Within transition-state theory on r2SCAN+rVV10, the etch step (*GeH)(*Si)2Si(OH) + HCl(g) → (*GeH)(*Si)2SiCl + H2O(g) (HCl replacing OH) on Si0.5Ge0.5(100), with OH on each dimer's Si and H on its Ge, on alternate sides of the row (at the Si that starts bonded to O at 1.66, Si at 2.35, Si at 2.36 and Ge at 2.47 Å, whose 1.66 Å bond breaks, 1.22 nm² cell) (remark: this method missed its lab check on barriers; one random arrangement of the alloy) is found to have a log10 of the reaction rate per free site in s⁻¹ from the gas phase at 1 Torr and 25 °C of -5.2, a log10 of the reaction rate per free site in s⁻¹ from the gas phase at 1 Torr and 250 °C of -2.0, a log10 of the reaction rate per free site in s⁻¹ from the gas phase at 1 Torr and 600 °C of -0.2, a log10(k/s⁻¹) for barrier crossing from the adsorbed state at 25 °C of -2.7, a log10(k/s⁻¹) for barrier crossing from the adsorbed state at 250 °C of 3.7 and a log10(k/s⁻¹) for barrier crossing from the adsorbed state at 600 °C of 7.0.

Within rev-vdW-DF2, the band of the antisymmetric Si-H stretch of SiH3 bonded to Si (one mode per cell) at the reacting site after the step Si2H6(g) → Si2H5* + H* (at two bonded surface atoms (bare Si and bare Ge)) on Si(110) slab with H atoms on the remaining surface sites (A_cell = 1.3 nm²) (remark: not checked against measurements; the product may have lower forms) is found to have an IR intensity per cell from the dynamic dipole normal to the surface of 1.6 km/mol.

Within DFT-r2SCAN, a Co atom occupying a C lattice site (Co_{C}) in CZr in Fm-3m, no. 225 is found to have a Bader charge on Co of -0.93 e, an atomic magnetic moment of cobalt of 1.62 Bohr magnetons, a relaxation volume ΔV_rel of 10.9 Å³ and a shortest Co-Zr interatomic distance of 2.54 Å.

monolayer CdCl2 on monolayer SnSe2 (parallel, AbC AbC stacking) (sites labeled bottom to top, uppercase for anions and lowercase for cations, strained to the same lattice parameter) was studied in r2SCAN+rVV10 (remark: not checked against measurements), where its computed E_g equals 1.11 eV.

Within ωB97M-V/SMD//B3LYP-D4 with 12 explicit outer waters and a learned potential's vibrations, the aqueous conversion of [Zn(C3H4N2)2(OH)(H2O)]⁺ (tetrahedral, singlet, ligand bound by 2 ring N, protonated at ring N ×2) to [Zn(C3H4N2)2(OH)(H2O)2]⁺ (trigonal bipyramidal, singlet, ligand bound by 2 ring N, protonated at ring N ×2) (balanced by liquid water; ligand, in any protonation state: imidazole) (remark: not checked against measurements; unsure by about 10 kJ/mol) is found to have a standard Gibbs free energy change at 25 °C of 26.0 kJ/mol.

Within ωB97X-D3(BJ), the transition state for conversion of WO2(OH)Cl and H2O into WO2(OH)2 and HCl by homogeneous vapor-phase protonolysis (reaction path with spin multiplicity 1) is found to have a forming H–Cl bond length of 1.49 Å and a BO_Mayer(H–Cl) of the forming bond of 0.60.

Within DFT-r2SCAN, B on Ta's site in amorphous Ta4N (mean over sites) (remark: not checked against measurements; a learned potential made the glass; sites were chosen for an easy hop of the host's atom) is found to have a migration energy for exchange with a neighbouring Ta vacancy of 1.11 eV.

RuO4/Ge(100)-(2×1)-Cl (one Cl bonded to each dimer atom) (coverage 0.78 per nm², reacted: 2 of its O on 1 Ge, 1 of its O on 2 Ge, inserted into a surface bond, and in the surface 2 Ge-Ge bonds opened) was studied in ωB97M-V//r2SCAN+rVV10 (remark: not checked against measurements; other products may be lower), where its reactive adsorption energy relative to the gas-phase molecule (negative = exothermic) equals -3.85 eV.